We ran r2SCAN meta-GGA on Sr3Zr2Se7 (I4/mmm) and found that its E_form is -1.82 eV per atom. When Ru6Ti5 (No. 71) ((100)-plane biaxial strain: -1%) is calculated with r2SCAN meta-GGA, the unit-cell parameter a is 4.326 angstrom, the length of lattice vector b is 6.013 angstrom, the cell parameter along the c axis is 12.63 angstrom, the ρ is 8.553 g/cm3, the mean distance to the closest neighbouring atom is 2.567 angstrom and the d_min(Ru–first shell) is 2.535 angstrom. When C8H20AsLiO4 (No. 15) (6 GPa) is calculated with r²SCAN+D3(BJ) (remark: doubtful: the result may have an error that comes from the set-up or the analysis), the highest spin moment of any atom is 0.866 μB. We ran WC on GaCu6Pt (No. 187) (remark: doubtful: it includes the strain energy of another functional's geometry) and found that its E_form is -0.10 eV per atom. We ran LAK on N (P63/mmc) (remark: doubtful: it includes the strain energy of another functional's geometry) and found that its E − E(R-3c) is 12.02 meV/atom. When GaCu3Pd4 (No. 139) is calculated with r2SCAN meta-GGA, the E_form is -0.35 eV per atom. When Al2Cu6Ni3Ir (No. 156) is calculated with DFT-LDA, the electronic density of states near the Fermi level (within about 0.4 eV) is 0.541 states/eV per atom. When BiSrO3 (No. 12) is calculated with DFT (PBEsol), the E_form is -1.92 eV per atom. We ran DFT (PBEsol) on MnIr3 (I4/mmm) (spins 120° spiral) and found that its electronic density of states near the Fermi level (within about 0.4 eV) is 0.935 states/eV per atom, its highest spin moment of any atom is 2.360 μB and its energy relative to the ferromagnetically initialized state is -34.69 meV per Mn atom. We ran DFT (PBEsol) on ordered Ba1.5Sr0.5NiSbO6 (No. 115) and found that its electronic density of states near the Fermi level (within about 0.4 eV) is 0.332 states/eV per atom. When Ni3Ca2As (No. 166) is calculated with RPA@r²SCAN, the E_form is -0.35 eV per atom. When ordered Ga0.2Al0.8As (No. 119) is calculated with B3PW91, the calculated electronic band gap is 2.48 eV. When LaCdSrBaTe4 (No. 74) (ordered Imma structure with 100% unlike-atom pairs) is calculated with SevenNet-0 (machine-learned potential), the atomic volume is 36.4 Å^3/atom. We ran PBEsol+SOC on SnCoSm (No. 129) and found that its net magnetic moment μ is 2.20 Bohr magnetons per atom. When Pt2Mg4YSr (No. 38) (-1% uniaxial deformation along [100]) is calculated with r2SCAN meta-GGA, the electronic density of states near the Fermi level (within about 0.2 eV) is 0.564 states/eV per atom, the energy relative to the unstrained structure is 0.446 meV/atom and the applied uniaxial stress (σ > 0 for tension) is -0.632 GPa. When ordered In0.5Al0.5P0.5As0.5 (No. 156) is calculated with DFT-LDA, the hole conductivity effective mass (directional harmonic mean) is 0.173 m_0, the G_H is 35.93 GPa, the Young's modulus (Voigt–Reuss–Hill average) is 92.33 GPa, the elastic modulus C11 is 122.2 GPa and the elastic modulus C12 is 49.89 GPa. Experimentally, WSe2 (P63/mmc) has a band gap of 1.2 eV (indirect). When WSe2 (No. 187) is calculated with HSE06 hybrid DFT, the calculated electronic band gap is 1.62 eV. When C20H28S4 (P-1) is calculated with DFT-LDA (remark: doubtful: it includes the strain energy of another functional's geometry), the E_form is -0.10 eV per atom. When Mn3Ta5 (No. 123) (+1.5% uniaxial deformation along [001]) is calculated with r2SCAN meta-GGA, the average transverse strain is -0.402 %. We ran HSE06 hybrid DFT on V4Ti3Nb2 (No. 164) and found that its lowest Γ-point phonon frequency excluding acoustic modes (imaginary reported as negative) is 111.6 cm⁻¹. We ran optPBE-vdW on InMg2SbO6 (No. 146) and found that its bulk elastic modulus is 147 GPa. When Fe3B2 (No. 127) (6 GPa) is calculated with TASK, the electronic density of states near the Fermi level (within about 0.2 eV) is 0.366 states/eV per atom, the spin polarization P close to the Fermi level is -35.20 % and the highest spin moment of any atom is 2.656 μB. When ZnAs2F12 (No. 2) is calculated with r²SCAN+D3(BJ), the unit-cell parameter a is 4.822 angstrom, the length of lattice vector b is 5.207 angstrom, the cell parameter along the c axis is 8.336 angstrom, the ρ is 4.159 g/cm3, the mean distance to the closest neighbouring atom is 1.764 angstrom and the d_min(F–first shell) is 1.692 angstrom. We ran r2SCAN meta-GGA on SrWF6 (Fm-3m) and found that its calculated electronic band gap is 0.00 eV.